{"formula": "Si2H6 adsorbed on Ir(111) with an F precoverage of 11.6 nm⁻²", "case": "simulation cell of 1.03 nm² in the surface plane", "xc": "rev-vdW-DF2", "remark": "a pose with a barely broken bond is lower; an adsorbate has partly split; an adsorbed state may be short-lived; it may split as it lands", "net adsorbate charge (Bader partitioning of the electron density) [e]": 1.77, "work function change upon adsorption, ΔΦ [eV]": -1.07, "wavenumber of the stiffest harmonic adsorbate mode [cm^-1]": 2205}
{"formula": "atomic O adsorbed on bare 4H-SiC(11-20)", "case": "surface coverage 0.93 /nm²", "xc": "r²SCAN+rVV10", "remark": "a bond of the surface opens", "Bader net charge on the adsorbed molecule or its fragments [e]": -1.73, "vacuum level shift ΔE_vac due to adsorption [eV]": 0.01, "modulus of the adsorbate's Hirshfeld-projected spin magnetic moment [μB]": 0.00}
{"formula": "SiH4 adsorbed on the (111) face of NiSi terminated by both nickel and silicon and already bearing 2.6 silicon adatoms per square nanometer", "case": "simulation cell of 1.16 nm² in the surface plane", "xc": "rev-vdW-DF2", "net adsorbate charge (Bader partitioning of the electron density) [e]": -0.02, "work function change upon adsorption, ΔΦ [eV]": -0.05, "wavenumber of the stiffest harmonic adsorbate mode [cm^-1]": 2177}
{"formula": "CH3C(CH2)C(CH3)CH3* on Ru(10-15)", "xc": "rev-vdW-DF2", "net adsorbate charge (Bader partitioning of the electron density) [e]": -0.30, "Δφ on adsorption at 1.35 nm² per adsorbate [eV]": -0.69, "wavenumber of the stiffest harmonic adsorbate mode [cm^-1]": 3065}
{"formula": "SiH2I2 on mono-H-terminated Ge(100)-(2×1), both dimer atoms carrying one H each", "case": "non-dissociative adsorption, θ = 0.78 nm⁻²", "xc": "r²SCAN+rVV10", "Bader net charge on the adsorbed molecule or its fragments [e]": 0.01, "vacuum level shift ΔE_vac due to adsorption [eV]": -0.19}
{"formula": "cyclic CH(SiI2)CHCHCHCH adsorbed on Si-terminated NiSi2(111)", "xc": "rev-vdW-DF2", "net adsorbate charge (Bader partitioning of the electron density) [e]": -1.18, "Δφ on adsorption at 1.15 nm² per adsorbate [eV]": -0.12, "wavenumber of the stiffest harmonic adsorbate mode [cm^-1]": 3095}
{"formula": "SiF2N(CH3)2/MoSi2(110) (tetragonal phase, Mo/Si-terminated)", "xc": "rev-vdW-DF2", "net adsorbate charge (Bader partitioning of the electron density) [e]": -0.50, "Δφ on adsorption at 1.25 nm² per adsorbate [eV]": -0.05, "wavenumber of the stiffest harmonic adsorbate mode [cm^-1]": 3018}
{"formula": "TaCl5 adsorbed on bare Mo(110)", "case": "coverage 0.89 per nm², intact", "xc": "r²SCAN+rVV10", "remark": "at best metastable, as a reacted form is lower in r2SCAN+rVV10", "Bader net charge on the adsorbed molecule or its fragments [e]": -1.33, "adsorption-induced work function change [eV]": 0.67}
{"formula": "RhCp(CO)2 adsorbed on Rh(111) precovered with 12.7 H per nm²", "case": "simulation cell of 1.57 nm² in the surface plane", "xc": "rev-vdW-DF2", "net adsorbate charge (Bader partitioning of the electron density) [e]": -0.02, "work function change upon adsorption, ΔΦ [eV]": -0.66, "wavenumber of the stiffest harmonic adsorbate mode [cm^-1]": 3162}
{"formula": "Ti(CH3C(CH3)O) adsorbed on Si-terminated C49-TiSi2(021) (axes a < c < b)", "xc": "rev-vdW-DF2", "net adsorbate charge (Bader partitioning of the electron density) [e]": 0.25, "Δφ on adsorption at 1.36 nm² per adsorbate [eV]": -0.26, "wavenumber of the stiffest harmonic adsorbate mode [cm^-1]": 3007}
{"formula": "CH3C on the N/Ti-terminated (100) surface of TiN", "xc": "rev-vdW-DF2", "net adsorbate charge (Bader partitioning of the electron density) [e]": -0.24, "Δφ on adsorption at 1.07 nm² per adsorbate [eV]": 0.08, "wavenumber of the stiffest harmonic adsorbate mode [cm^-1]": 2996}
{"formula": "EtOH adsorbed on amorphous Al2O3 with 7.2 F per nm²", "case": "non-dissociative adsorption, θ = 0.90 nm⁻²", "xc": "r²SCAN+rVV10", "remark": "one small patch, and a learned potential made the glass; the surface is metastable, as it has a lower form", "Bader net charge on the adsorbed molecule or its fragments [e]": 0.04, "vacuum level shift ΔE_vac due to adsorption [eV]": -1.05}
{"formula": "CH2CCH adsorbed on Si-terminated MnP-type RhSi(011) (axes b < a < c)", "xc": "rev-vdW-DF2", "net adsorbate charge (Bader partitioning of the electron density) [e]": -1.46, "Δφ on adsorption at 1.58 nm² per adsorbate [eV]": -0.15, "wavenumber of the stiffest harmonic adsorbate mode [cm^-1]": 3110}
{"formula": "SiMe3(NHSiMe3) adsorbed on amorphous SiO2 with 2.1 OSiMe3 and 2.1 OH per nm²", "case": "coverage 0.69 per nm², intact", "xc": "r²SCAN+rVV10", "remark": "one small patch, and a learned potential made the glass; the surface is metastable, as it has a lower form", "Bader net charge on the adsorbed molecule or its fragments [e]": 0.01, "vacuum level shift ΔE_vac due to adsorption [eV]": 0.15}
{"formula": "Si(OEt)4 adsorbed on hydroxylated hexagonal La2O3(0001), with 10.0 OH per nm²", "case": "coverage 0.83 per nm², intact", "xc": "r²SCAN+rVV10", "remark": "one of several forms of this termination; the surface is metastable, as it has a lower form", "Bader net charge on the adsorbed molecule or its fragments [e]": -0.02, "vacuum level shift ΔE_vac due to adsorption [eV]": 0.23}
{"formula": "EtOH adsorbed on Co(0001), with a full layer of H in fcc hollows", "case": "non-dissociative adsorption, θ = 1.19 nm⁻²", "xc": "r²SCAN+rVV10", "Bader net charge on the adsorbed molecule or its fragments [e]": 0.00, "adsorption-induced work function change [eV]": -0.23, "modulus of the adsorbate's Hirshfeld-projected spin magnetic moment [μB]": 0.01}